First-principles data

* CaMg₂CdO₄ (Cmmm): HSE06 energy of mixing from CaMg3O4 and CaCd3O4 in the Cmmm structure 92.99 meV/atom, hole mass (harmonic mean over directions) 0.892 m_e